Calculations on cubic BaPdF6 [Fm-3m] with HSE (remark: doubtful) yield a mean electron mass of 1.23 electron masses.

With rVV10, we obtain for monoclinic RbTaSI4 [C2] a mean electron mass of 0.85 electron masses.

With GGA-PBEsol, we obtain for Pb3Mg2S3Se2 [R3m] a mean electron mass of 0.27 electron masses.

Calculations on monoclinic Pb2Sn2HgS5 [Cm] with r²SCAN yield a mean electron mass of 0.31 electron masses.

Calculations on cubic VCoSi [F-43m] with GGA-PBEsol yield a mean electron mass of 0.34 electron masses.

Calculations on tetragonal Rb5AgO2Te [P4/mmm] with HSE yield a mean electron mass of 0.53 electron masses.

With GGA-PBEsol, we obtain for monoclinic CsAlS2 [C2/c] a mean electron mass of 0.32 electron masses.

Calculations on rhombohedral Mg3AlGaO6 [R3m] with SOGGA yield a mean electron mass of 0.32 electron masses.

With SCAN+rVV10, we obtain for trigonal ZrHf2S2Se4 [P3m1] a mean electron mass of 0.61 electron masses.

With GGA-PBEsol, we obtain for orthorhombic InAl4As3Sb2 [Imm2] a mean electron mass of 0.09 electron masses.

Calculations on tetragonal Ba5Sb2OSe [P4/mmm] with AM05 yield a mean electron mass of 0.19 electron masses.

Calculations on In2AlGaS4 [P1] with r²SCAN yield a mean electron mass of 0.30 electron masses.

Calculations on Pt2Si2S3O3 [Cm] with HSE yield a mean electron mass of 0.76 electron masses.

Calculations on tetragonal Rb2CsNbS4 [I-42m] with SG4 yield a mean electron mass of 1.11 electron masses.

With rVV10, we obtain for trigonal TiSn2S3Se3 [P3m1] (remark: doubtful: the gap is so narrow that the bands may be inverted) a mean electron mass of 0.53 electron masses.

Calculations on tetragonal Li2BaSiS4 [I-42m] with r²SCAN yield a mean electron mass of 0.44 electron masses.

With r²SCAN, we obtain for Ti2N2O [I4/mmm] (remark: doubtful) a mean electron mass of 0.32 electron masses.

With r²SCAN, we obtain for monoclinic ordered Sr3As0.5P1.5 [Cm] (remark: doubtful: it relaxed to a cell whose proportions differ from the given one's by over 8%) a mean electron mass of 0.71 electron masses.

With PBEsol+D3(BJ), we obtain for K2BaS2 [I4/mmm] a mean electron mass of 0.53 electron masses.

Calculations on tetragonal MgAg2SiTe4 [I-4] with GGA-PBEsol yield a mean electron mass of 0.10 electron masses.

Calculations on rhombohedral SnZrCl6 [R-3] with DFT-LDA yield a mean electron mass of 0.62 electron masses.

Calculations on monoclinic KSc2NbO6 [C2/m] with r2SCAN+rVV10+SOC (remark: doubtful) yield a mean electron mass of 1.55 electron masses.

Calculations on tetragonal ordered InP0.4Sb0.6 [I-4m2] with HSEsol yield a mean electron mass of 0.03 electron masses.

Calculations on orthorhombic AsPO4 [Cmcm] with OFR2 yield a mean electron mass of 1.20 electron masses.